Q: What does transition-state theory on optB88-vdW//r2SCAN+rVV10 give for the reaction [C5H13O2Si]* + Ru(tmm)(CO)3 → [C5H13O2Si]Ru(tmm)(CO)2* + CO (Ru(tmm)(CO)3 = tricarbonyl(trimethylenemethane)ruthenium) at a full inhibitor layer of trimethoxy(propyl)silane (bound by Si(nPr)(OMe)3 + H* → SiC5H13O2* + CH4O; 2.0 per nm²), less one molecule per cell, on amorphous TiO2 surface bearing 4.1 OH groups per nm² (1.46 nm² cell, gas at 10 Pa) (remark: not checked against measurements; one patch of a glass that a learned potential made; with estimated vibrations)?
A: The log10(r_net / s⁻¹) per site at 150 °C, competing reactions neglected is -14.7, the log10(r_net / s⁻¹) per site at 250 °C, competing reactions neglected is -12.1 and the log10(r_net / s⁻¹) per site at 350 °C, competing reactions neglected is -10.3.

Q: What does transition-state theory on rev-vdW-DF2//r2SCAN+rVV10 give for the reaction O-H* + WCl5 → O-WCl4* + HCl on amorphous SiO2 surface bearing 4.1 OH groups per nm² (1.45 nm² cell, gas at 10 Pa) (remark: this method missed its lab check on sticking probabilities; a lower path may exist; one patch of a glass that a learned potential made; the saddle may be that of another motion; the slab has a lower form)?
A: The log10(r_net / s⁻¹) per site at 150 °C, competing reactions neglected is 3.5, the log10(r_net / s⁻¹) per site at 250 °C, competing reactions neglected is 2.7, the log10(r_net / s⁻¹) per site at 350 °C, competing reactions neglected is 2.2 and the log10(r_net / s⁻¹) per site at 450 °C, competing reactions neglected is 1.9.

Task: estimate the transition-state theory on r2SCAN+rVV10 result for the reaction MoO2Cl2 → MoO2Cl2* (between the inhibitors) at a full inhibitor layer of ethanol (bound by EtOH → C2H5O* + ½ H2; 5.7 per nm²), less one molecule per cell, on clean Ru(0001) (1.57 nm² cell, gas at 10 Pa) (remark: not checked against measurements; from a constrained structure, not a true saddle; the adsorbed precursor is ionized, so this holds only at about one per cell; the inhibitors move aside, over an unknown barrier; the product can fall back, so it assumes a further step that takes 1 s; the top may be a constrained point on the way into the layer; with estimated vibrations).
Answer: log10(r_net / s⁻¹) per site at 250 °C, competing reactions neglected 4.1, log10(r_net / s⁻¹) per site at 400 °C, competing reactions neglected 3.4 and log10(r_net / s⁻¹) per site at 550 °C, competing reactions neglected 1.7

Task: estimate the transition-state theory on HSE06-D3(BJ)//r2SCAN+rVV10 result for the reaction O-H* + HfI4 → O-HfI3* + HI at a full inhibitor layer of butylphosphonic acid (bound by BuPO3H2 + OH* → PC4H10O3* + H2O; 3.3 per nm²) on amorphous HfO2 with 6.7 OH per nm² (1.19 nm² cell, gas at 10 Pa) (remark: not checked against measurements; from a constrained structure, not a true saddle; one patch of a glass that a learned potential made; the true top may be higher; with estimated vibrations).
Answer: log10(r_net / s⁻¹) per site at 150 °C, competing reactions neglected -2.8, log10(r_net / s⁻¹) per site at 250 °C, competing reactions neglected -2.7 and log10(r_net / s⁻¹) per site at 350 °C, competing reactions neglected -2.6

Q: What does transition-state theory on rev-vdW-DF2//r2SCAN+rVV10 give for the reaction Mo(NtBu)2(NMe2)2 → Mo(NtBu)(NMe2)2* + NtBu* (Mo(NtBu)2(NMe2)2 = bis(tert-butylimido)bis(dimethylamido)molybdenum) at a full inhibitor layer of ethanol (bound by EtOH → C2H5O* + ½ H2; 6.7 per nm²) on clean W(110) (1.48 nm² cell, gas at 10 Pa) (remark: not checked against measurements; a structure isn't fully relaxed; from a constrained structure, not a true saddle; its electronic state is in doubt; the final products' energy is unknown; the inhibitors move aside, over an unknown barrier; with estimated vibrations)?
A: The log10(r_net / s⁻¹) per site at 150 °C, competing reactions neglected is -91.6, the log10(r_net / s⁻¹) per site at 250 °C, competing reactions neglected is -75.4 and the log10(r_net / s⁻¹) per site at 350 °C, competing reactions neglected is -64.3.

Q: What does transition-state theory on optB88-vdW//r2SCAN+rVV10 give for the reaction O-H* + MoO2Br2 → O-MoO2Br* + HBr at a full inhibitor layer of bis(dimethylamino)dimethylsilane (bound by SiMe2(NMe2)2 + H* → SiC4H12N* + C2H7N; 1.8 per nm²), less one molecule per cell, on amorphous Al2O3 surface bearing 7.2 OH groups per nm² (1.11 nm² cell, gas at 10 Pa) (remark: not checked against measurements; one patch of a glass that a learned potential made; the slab has a lower form; with estimated vibrations)?
A: The log10(r_net / s⁻¹) per site at 250 °C, competing reactions neglected is 4.1, the log10(r_net / s⁻¹) per site at 400 °C, competing reactions neglected is 3.9 and the log10(r_net / s⁻¹) per site at 550 °C, competing reactions neglected is 3.3.

Q: What does transition-state theory on rev-vdW-DF2//r2SCAN+rVV10 give for the reaction MoF5* + H2 → MoHF4* + HF on β-Si3N4(0001) with 6.0 OH and 6.0 NH per nm², carrying the product of O-H* + MoF6 → O-MoF5* + HF (1.50 nm² cell, gas at 10 Pa) (remark: not checked against measurements; the slab has a lower form)?
A: The log10(r_net / s⁻¹) per site at 150 °C, competing reactions neglected is -15.1, the log10(r_net / s⁻¹) per site at 250 °C, competing reactions neglected is -11.8, the log10(r_net / s⁻¹) per site at 350 °C, competing reactions neglected is -9.6 and the log10(r_net / s⁻¹) per site at 450 °C, competing reactions neglected is -7.9.

Q: What does transition-state theory on optB88-vdW//r2SCAN+rVV10 give for the reaction PH3 → PH2* + H* on Ge(100)-(2×1) with two H per dimer, one on each dimer atom (1.28 nm² cell, gas at 10 Pa) (remark: r2SCAN+rVV10 missed its lab check on sticking probabilities; the product can fall back, so it assumes a further step that takes 1 s)?
A: The log10(r_net / s⁻¹) per site at 150 °C, competing reactions neglected is -10.5, the log10(r_net / s⁻¹) per site at 250 °C, competing reactions neglected is -10.2, the log10(r_net / s⁻¹) per site at 350 °C, competing reactions neglected is -10.4 and the log10(r_net / s⁻¹) per site at 450 °C, competing reactions neglected is -10.5.

Task: estimate the transition-state theory on r2SCAN+rVV10 result for the reaction O-H* + Ta(NMe2)5 → O-Ta(NMe2)4* + HNMe2 (Ta(NMe2)5 = pentakis(dimethylamido)tantalum) on TiN(111) covered by a complete O layer continuing the N sublattice, with H on one third of the O atoms (0.93 nm² cell, gas at 10 Pa) (remark: this method missed its lab check on sticking probabilities; crowded by its periodic images; from a constrained structure, not a true saddle; with estimated vibrations).
Answer: log10(r_net / s⁻¹) per site at 150 °C, competing reactions neglected -11.0, log10(r_net / s⁻¹) per site at 250 °C, competing reactions neglected -10.0, log10(r_net / s⁻¹) per site at 350 °C, competing reactions neglected -9.3 and log10(r_net / s⁻¹) per site at 450 °C, competing reactions neglected -8.8

Q: What does transition-state theory on r2SCAN+rVV10 give for the reaction O-H* + Zr(NMe2)4 → O-Zr(NMe2)3* + HNMe2 (Zr(NMe2)4 = tetrakis(dimethylamido)zirconium) at a full inhibitor layer of acetic acid (bound by AcOH + OH* → C2H3O2* + H2O; 4.5 per nm²), less one molecule per cell, on hydroxylated monoclinic ZrO2(-111), with 4.5 bridging OH per nm² (1.33 nm² cell, gas at 10 Pa) (remark: not checked against measurements; an unconfirmed saddle; with estimated vibrations)?
A: The log10(r_net / s⁻¹) per site at 150 °C, competing reactions neglected is 4.2, the log10(r_net / s⁻¹) per site at 250 °C, competing reactions neglected is 4.1 and the log10(r_net / s⁻¹) per site at 350 °C, competing reactions neglected is 3.4.

Task: estimate the transition-state theory on r2SCAN+rVV10 result for the reaction Ru(EtCp)2 → Ru(EtCp)* + EtCp* (Ru(EtCp)2 = bis(ethylcyclopentadienyl)ruthenium) at a full inhibitor layer of acetic acid (bound by AcOH → C2H3O2* + ½ H2; 6.7 per nm²), less one molecule per cell, on clean Cu(111) (1.48 nm² cell, gas at 10 Pa) (remark: not checked against measurements; a product has no bond to the surface, and might desorb; an unconfirmed saddle; the inhibitors move aside, over an unknown barrier; the product can fall back, so it assumes a further step that takes 1 s; with estimated vibrations).
Answer: log10(r_net / s⁻¹) per site at 150 °C, competing reactions neglected -32.8, log10(r_net / s⁻¹) per site at 250 °C, competing reactions neglected -29.0 and log10(r_net / s⁻¹) per site at 350 °C, competing reactions neglected -26.4